DFT results

With PET-MAD-S 1.6 (machine-learned potential), we obtain for PtPd3Te4Se4 in Cm (remark: doubtful: it includes the strain energy of another functional's geometry) an energy of mixing from PtPd3Te8 and PtPd3Se8 in the C2/m structure of -3.589 meV/atom.